Calculated properties

| formula | symmetry | case | functional | remark | result |
|---|---|---|---|---|---|
| Ni1 Ru1 Sn2 V2 | I-42d | keeping the Ta2RuNiSn2 lattice | r²SCAN | without LO-TO splitting | highest phonon wavenumber at q = 0 (without LO–TO splitting) 248 cm^-1 |
| Ba1 Bi2 O4 S2 | C2 | - | LDA | - | electron effective mass 0.28 m₀ |
| Au2 In1 | I4/mmm | - | mBEEF | - | ΔEf -0.2 eV/atom |
| In5 Ni6 Sn1 | R32 | applied [0001]–[1-100] shear of +1.5% | HSE03 | - | electronic density of states near the Fermi level (within about 0.4 eV) 0.375 states/eV per atom; E_strained − E_unstrained 0.559 meV per atom; shear stress τ 0.722 GPa |